Calculated properties

When the reaction Sn* + 2 In(CH3)3(g) → [2 In in Sn's place, with 2 CH3 adsorbed]* + Sn(CH3)4(g) at a top Sn atom (originally bonded to 5 O) on bare rutile SnO2(110) (1.29 nm² cell) is calculated with rev-vdW-DF2//r²SCAN+rVV10 (remark: not checked against measurements; a state may be metastable; sensitive to the slab's thickness), the reaction energy of the conversion is -3.85 eV.

When the reaction Si* + 2 BBr3(g) → [2 B in Si's place, with 2 Br adsorbed]* + SiBr4(g) at a top Si atom (originally bonded to 4 O) on a-SiO2 with 1.4 free OH/nm² (1.45 nm² surface cell) is calculated with r²SCAN+rVV10 (remark: not checked against measurements; a state may be metastable; another Si also takes a fifth neighbour, which the equation doesn't show; one patch of a glass that a learned potential made; the site is in a strained three-membered ring; the surface is metastable, as it has a lower form), the reaction energy of the conversion is -3.41 eV.

When the reaction Ge* + WF6(g) → [1 W in Ge's place, with 2 F adsorbed]* + GeF4(g) at a top Ge atom (originally bonded to 5 O) on clean rutile GeO2(110) surface (1.43 nm² surface cell) is calculated with r²SCAN+rVV10 (remark: not checked against measurements; sensitive to the slab's thickness), the reaction energy of the conversion is -0.73 eV.

We ran RPBE//r²SCAN+rVV10 on the reaction Cu* + Ga(CH3)3(g) → [1 Ga in Cu's place, with 2 CH3 adsorbed]* + Cu(CH3)(g) at a top Cu atom (originally bonded to 1 O) on (111)-oriented Cu2O with a clean surface (1.24 nm² surface cell) (remark: not checked against measurements) and found that its reaction energy of the conversion is 0.69 eV.